Simulation summary

DFT (PBEsol) predicts that CaPdAgSn₂ (space group F222, #22) (ordered variant in I-4m2) has a volume of 23 Å³/atom.